First-principles data

transfer of one hydrogen atom from adsorbed MoO(NH)Cl3 to the Mo/N-terminated β-Mo2N(001) surface to leave adsorbed MoONCl3 by RPBE//rev-vdW-DF2 (remark: this method puts whole depositions too far uphill) => ΔE_rxn (species adsorbed separately) 1.15 eV
a-InGaZnO (In:Ga:Zn = 2:1:1), O atom (bonded to 2 In and 1 Zn; 3.81 Å from the defect) at an O vacancy holding two H (charge +2; as one H on metal and a hydroxyl; the missing O was bonded to 3 In and 1 Zn; nearest metals Zn at 1.8 Å, In at 2.1 Å, In at 2.4 Å, In at 2.4 Å and Ga at 3.8 Å) by LAK on r2SCAN geometries (remark: such values missed their lab check; a learned potential made the glass) => C_Q(¹⁷O) 3.90 MHz
CH3NCHC(CH2)OH/δ-Ni2Si(100) (Ni-terminated, axes b < a < c) by rev-vdW-DF2 (remark: this method missed its lab check) => adsorption energy ΔE_ads (exothermic negative) -2.06 eV, formation energy with CH4(g), H2O(g), NH3(g) and H2(g) as reference species 3.76 eV
gas-phase reaction CH3C(CH3)NC(CH3)O → CH3C(CH3)N + CH3CO by RPBE//PBE0-D3(BJ) (remark: not checked against measurements) => ΔHr(T = 298 K) 274.7 kJ mol⁻¹
CaMgPb in Pnma, r2SCAN structure, axes b < a < c by r²SCAN (remark: its Fermi surface is small, so slight doping could change this greatly) => average Fermi velocity 2.63 ×10⁵ m/s
a-InGaZnO4, O atom (bonded to 1 In, 2 Ga and 1 Zn at 1.83 to 2.45 Å), no defects, quench #7 by r2SCAN with semicore states (remark: such values missed their lab check; a learned potential made the glass; the sign means little, as η is near 1) => C_Q(¹⁷O) 4.33 MHz
the reaction SiH2OCH(CH2N(CH3)2)(CH3)* → SiHOCH(CH2N(CH3)2)(CH3)* + H* on Cu(111) by r2SCAN+rVV10//rev-vdW-DF2 (remark: not checked against measurements) => ΔE_rxn (species adsorbed separately) -0.10 eV
GaF3(01-12) (5-fold-coordinated site), reaction Ga* + F* + Si(CH3)3(OCH3)(g) → Ga(OCH3)* + SiF(CH3)3(g) at a top Ga atom (originally bonded to 5 F), surface unit cell of 2.01 nm² by r2SCAN+rVV10 (remark: not checked against measurements) => reaction energy of the ligand's uptake -0.77 eV
4H-SiC(0001) surface with each topmost Si atom terminated by one H atom, etch step (*C)3SiH + H2O(g) + H2O(g) → (*C)3Si(OH) + H2(g) + H2O(g) (H2O replacing H, with a second H2O as the proton's relay), 0.98 nm² supercell by r2SCAN+rVV10 (remark: on the hexagonally stacked one of this polytype's two terraces) => lower-bound value of the transition structure's imaginary frequency 901 cm⁻¹
atomic F on N-precovered Rh(111) (6.0 N/nm²), 1.01 nm² surface supercell by RPBE//rev-vdW-DF2 (remark: the same calculation in rev-vdW-DF2 missed its lab check on clean surfaces; the layer has a lower arrangement that the search missed) => adsorption energy ΔE_ads (exothermic negative) -3.03 eV, adsorption energy difference from the bare surface (positive if weaker) 0.19 eV
wurtzite GaN with In on 25% of the cation sites, stress-free, one quasi-random Ga36In12N48 cell by r2SCAN+rVV10 (remark: this method missed its lab check) => εxx^∞ (x ⊥ c) 5.92, electronic contribution-only relative permittivity ε∞,33, 3 ∥ c 6.11
silicon (100)-(2×1) with a single hydrogen on each dimer atom, etch step (*Si)2(*SiH)SiH + H2O(g) → (*Si)2(*SiH)Si(OH) + H2(g) (H2O replacing H), surface unit cell of 1.18 nm² by transition-state theory on ωB97M-V//r2SCAN+rVV10 (remark: r2SCAN+rVV10 missed its lab check on barriers) => log10 of the gas-surface reaction rate per open site in s⁻¹ at 1 Torr and 25 °C, gas phase as the initial state -22.3, log10 of the gas-surface reaction rate per open site in s⁻¹ at 1 Torr and 250 °C, gas phase as the initial state -11.5, log10 of the gas-surface reaction rate per open site in s⁻¹ at 1 Torr and 600 °C, gas phase as the initial state -5.6, log10 of the kinetic constant in s⁻¹ for the adsorbed molecule passing over the barrier at 25 °C -16.8, log10 of the kinetic constant in s⁻¹ for the adsorbed molecule passing over the barrier at 250 °C -4.7
the reaction TiCl4* + AlI2* → AlClI2* + TiCl3* on Al-terminated Al3Ti(110) by optB88-vdW//rev-vdW-DF2 (remark: this method puts whole depositions too far uphill) => ΔE_rxn (species adsorbed separately) 0.29 eV
indium phosphide, lanthanum substitutional on indium, electrically neutral by HSE (remark: from a small supercell, whose images affect the defect strongly) => isotropic on-site force constant of La 8.8 eV/Å²
Ca5Pt2 in #15, r2SCAN-relaxed structure, b < c < a by LAK + Boltzmann transport with a constant mean free path (remark: the same calculation in r2SCAN missed its lab check) => ordinary Hall effect (OHE) coefficient averaged over orientations at 295 K (weak field, negative for electrons) -3.67 ×10⁻¹⁰ m³/C
reaction Pt(MeCp)(CH3)3* → Pt(CH3)3* + (MeCp)* on Si-terminated PtSi(011) (axes b < a < c) by harmonic transition-state theory on rev-vdW-DF2 (remark: this method missed its lab check on barriers; further bonds break past the saddle) => log10 of the forward rate constant in s⁻¹ at 200 °C 4.9, log10 of the forward rate constant in s⁻¹ at 300 °C 6.2, log10 of the forward rate constant in s⁻¹ at 400 °C 7.0, log10(k_rev/s⁻¹) at 300 °C, per site at unit coverages -10.8, log10 of the probability of reaction per surface impingement from the gas at 300 °C -3.6
amorphous ternary oxide containing indium and zinc in a mole ratio of 1 to 1, In atom (neighbours O at 2.07, 2.09, 2.09, 2.17 and 2.42 Å; nearest metal Zn at 2.88 Å; 4.97 Å from the defect) at an O vacancy (charge +1; the missing O was bonded to 1 In and 3 Zn; nearest metals In at 1.8 Å, Zn at 1.9 Å, Zn at 2.2 Å, Zn at 2.6 Å and Zn at 3.3 Å) by HSE06 on r2SCAN geometries (remark: a learned potential made the glass; it may ionize in a larger cell; this form is never the stable one in HSE06) => local s spin magnetization inside the PAW sphere 0.003 electrons, α minus β p-electron population in the atom's PAW sphere 0.001 electrons, d contribution to the atomic spin moment inside the PAW sphere 0.001 electrons
H-precovered Si0.25Ge0.75(001)-(2×1), reaction site excepted, reaction SiHCl3(g) → SiHCl2* + Cl* (dissociative adsorption) at the two atoms of one dimer (bare Si and bare Si), surface cell area 2.51 nm² by transition-state theory on rev-vdW-DF2//r2SCAN+rVV10 (remark: r2SCAN+rVV10 missed its lab check on barriers; one random arrangement of the alloy) => common logarithm of the barrier-crossing frequency per free site, in s⁻¹, from the gas at 1 Torr and 300 °C 1.6, common logarithm of the barrier-crossing frequency per free site, in s⁻¹, from the gas at 1 Torr and 400 °C 1.5, common logarithm of the barrier-crossing frequency per free site, in s⁻¹, from the gas at 1 Torr and 500 °C 1.5, log10[k(300 °C)/s⁻¹], starting from the adsorbed state 9.8, log10[k(400 °C)/s⁻¹], starting from the adsorbed state 10.1, log10[k(500 °C)/s⁻¹], starting from the adsorbed state 10.3
gas-phase dissociative electron attachment e⁻ + SnEtCl2 → SnCl2⁻ + C2H5 by CCSD(T)//ωB97X-D3(BJ) (remark: not checked against measurements) => 0 K thermochemical limit for the reaction -0.73 eV
the reaction SiHF* → SiF* + H* on Si-terminated TaSi2(10-12) by rev-vdW-DF2 (remark: not checked against measurements; the surface itself rearranges) => ΔE_rxn (species adsorbed separately) -0.17 eV
aqueous cleavage of the Si-H bond of Si(SiH3)(NH2)(OH)-H (a cluster model of silicon with nitrogen) by water, microsolvated by 3 additional waters, in pure water, associative channel by ωB97M-V/C-PCM//B3LYP-D4 (remark: this method missed its lab check; probably overstates the barrier, as another protonated group would leave first) => Gibbs free energy barrier at 25 °C (largest rise from the reactants or any preceding minimum) 90.1 kJ mol⁻¹, per-bond log10 TST rate (rate in s⁻¹) in water alone at T = 25 °C -3.0
W (110), bare, MoO2Cl2 adsorbed on a full inhibitor layer of acetylacetone (enol) (bound by Hacac → C5H7O2* + ½ H2; 2.7 per nm²), 1.48 nm² surface unit cell by rev-vdW-DF2//r2SCAN+rVV10 (remark: not checked against measurements; it binds more strongly between the inhibitors) => molecular E_ads, negative for exothermic adsorption -0.52 eV
a-InGaZnO (In:Ga:Zn = 10:1:1), In atom (bonded to 6 O; 3.79 Å from the defect) at interstitial H (charge -1; as a hydroxyl; nearest metals In at 2.6 Å, In at 2.7 Å, In at 2.7 Å, In at 2.8 Å and In at 2.9 Å) by LAK on r2SCAN geometries (remark: such values missed their lab check, which had only other elements; a learned potential made the glass; it may ionize in a larger cell; metals trap two of the electrons, and in HSE06 such forms are almost never as stable as charge +1) => ¹¹⁵In NMR quadrupolar coupling parameter C_Q 161 MHz
reaction Co(CO)(NO)(OH2)(g) + e⁻ → Co(CO)(OH2)⁻(g) + NO(g) by B2GP-PLYP-D3(BJ)//ωB97X-D3(BJ) (remark: not checked against measurements; a ground state's spin is unsure) => 0 K thermochemical limit for the reaction 0.88 eV
Mo (110), bare, reaction AcOH → C2H3O2* + H* (by C-H scission; AcOH = acetic acid), at a gas pressure of 10 Pa, in a 1.12 nm² simulation cell by transition-state theory on r2SCAN+rVV10 (remark: this method missed its lab check on sticking probabilities; assumes that the H is carried off; the adsorbed molecule has a nearly broken bond; with estimated vibrations) => log10(net TOF / s⁻¹) at 150 °C, without competing reactions 4.5, log10(net TOF / s⁻¹) at 250 °C, without competing reactions 4.5, log10(net TOF / s⁻¹) at 350 °C, without competing reactions 4.4, log10(net TOF / s⁻¹) at 450 °C, without competing reactions 4.4
Al3Sc in Pm-3m, randomly placed interstitial N atoms, 5.8 per 100 lattice sites by LDA on PBEsol geometries => N(EF) 0.36 states/(eV atom)
CHCC adsorbed on the (010) surface of ScSi with mixed Sc/Si termination (lattice parameters c < a < b) by rev-vdW-DF2 (remark: the program warned about an electronic state) => minimum adsorbate–surface C–Si distance 1.96 Å, minimum adsorbate–surface C–Sc distance 2.37 Å, longest C-C bond length in the adsorbate 1.34 Å, adsorbate C–H bond length 1.09 Å
bare TiN(100) slab, reaction MoOCl4 → MoOCl3* + Cl*, 1.16 nm² surface unit cell by RPBE//r2SCAN+rVV10 (remark: r2SCAN+rVV10 missed its lab check on barriers; other bonds change too) => ETS relative to the separated reactants -2.73 eV
the gas-phase dissociative electron attachment e⁻ + GaCl2(NMe2) → GaCl(NMe2)⁻ + Cl by CCSD(T)//ωB97X-D3(BJ) (remark: not checked against measurements) => 0 K thermochemical limit for the reaction 2.02 eV
an isolated pair of neutral F and Nb atoms, lowest electronic state found, spin-unrestricted by scalar-relativistic r2SCAN => excess of α over β electrons at an interatomic distance of 0.5 Å 0.00, excess of α over β electrons at an interatomic distance of 0.6 Å 0.00, excess of α over β electrons at an interatomic distance of 0.7 Å 2, excess of α over β electrons at an interatomic distance of 0.8 Å 2, excess of α over β electrons at an interatomic distance of 0.9 Å 2, excess of α over β electrons at an interatomic distance of 1 Å 2
benzene adsorbed on amorphous SiO2 with 4.1 Si-CH3 per nm², adsorbed as the whole molecule, 0.69 per square nanometre by ωB97M-V//r2SCAN+rVV10 (remark: not checked against measurements; one small patch, and a learned potential made the glass) => adsorbate binding energy Eb (more negative = stronger binding) -0.66 eV
gas-phase dissociative electron attachment e⁻ + GeMe3Br → GeMe2Br⁻ + CH3 by ωB97M-V//ωB97X-D3(BJ) (remark: not checked against measurements) => 0 K thermochemical limit for the reaction 1.24 eV